{"formula": "C-type yttria", "case": "interstitial Au", "xc": "r2SCAN", "remark": "the spin is unsure; a lower state may be missing", "unpaired electrons (charge +4)": 1, "unpaired electrons (charge +3)": 0.0, "unpaired electrons (charge +1)": 0.0, "local moment on the Au atom (charge +4, in its PAW sphere) [μB]": 0.26}
{"formula": "α-silicon nitride", "case": "interstitial Pd", "xc": "r2SCAN", "remark": "the spin is unsure; a lower state may be missing", "unpaired electrons (charge +1)": 1, "unpaired electrons (charge 0)": 0.0, "unpaired electrons (charge -2)": 0.0, "unpaired electrons (charge -4)": 0.0, "local moment on the Pd atom (charge +1, in its PAW sphere) [μB]": 0.72}
{"formula": "germanium", "case": "interstitial P", "xc": "r2SCAN", "remark": "the spin is unsure; a lower state may be missing", "unpaired electrons (charge +1)": 0.0, "unpaired electrons (charge 0)": 1, "unpaired electrons (charge -1)": 0.0, "local moment on the P atom (charge 0, in its PAW sphere) [μB]": 0.26}
{"formula": "monoclinic ordered In₀.₁₂₅Al₀.₈₇₅N", "sg": "Cm", "case": "Si at the N position, alloy with ordered site occupancy, 2a crystallographic site with 4 adjacent aluminum atoms, 1.94 Å away on average", "xc": "r2SCAN", "remark": "the spin is unsure", "unpaired electrons (charge +5)": 0.0, "unpaired electrons (charge +1)": 2, "unpaired electrons (charge 0)": 1, "unpaired electrons (charge -1)": 0.0, "local moment on the Si atom (charge +1, in its PAW sphere) [μB]": 0.45, "local moment on the Si atom (charge 0, in its PAW sphere) [μB]": 0.22}